DFT results

With DFT-PBEsol, we obtain for a freestanding sheet of indium monotelluride a mean in-plane Young's modulus of the sheet of 18.77 N/m.